{"compound": "Si(111) surface with each topmost Si atom bonded to one H atom", "system": "etch step (*Si)3Si(CH3) + HCl(g) → (*Si)2SiCl(CH3) + *SiH (HCl breaking the Si-Si back bond), cell area 1.15 nm²", "method": "r²SCAN+rVV10", "remark": "this method missed its lab check on barriers; a lower path may exist", "E_a (from the adsorbed state) [eV]": 1.81, "transition-state energy relative to the separated reactants [eV]": 1.66, "E_a,rev [eV]": 1.43, "overall energy barrier (largest rise from any state to a later one) [eV]": 1.81}
{"compound": "Ge(111) surface with each topmost Ge atom bonded to one H atom", "system": "etch step (*Ge)Ge(OH)3 + HCl(g) → *GeH + GeCl(OH)3(g) (HCl breaking the last Ge-Ge back bond), cell area 1.25 nm²", "method": "HSE06-D3(BJ)//r²SCAN+rVV10", "remark": "r2SCAN+rVV10 missed its lab check on barriers", "E_a (from the adsorbed state) [eV]": 1.64, "transition-state energy relative to the separated reactants [eV]": 1.20, "activation energy of the reverse reaction starting from the adsorbed products [eV]": 1.39}
{"compound": "amorphous SiO₂ with 4.1 F/nm²", "system": "etch step (*O)SiF3 + Cl2(g) → *OCl + SiClF3(g) (Cl2 breaking the last Si-O back bond; once the site has reacted with 2 HF), initial bond lengths at one Si site: Si–F 1.56, 1.57, 1.57 Å, Si–O 1.60 Å, cell area 1.45 nm²", "method": "r²SCAN+rVV10", "remark": "this method missed its lab check on barriers; a lower path may exist; one patch of a glass that a learned potential made; one site of one small amorphous model; the surface is metastable, as it has a lower form", "E_a from the adsorbed state [eV]": 2.99, "transition-state energy relative to the separated reactants [eV]": 2.74, "activation energy of the reverse reaction, measured from the adsorbed products [eV]": 1.28, "overall energy barrier, desorption included (largest energy rise from any state to any later state) [eV]": 2.99}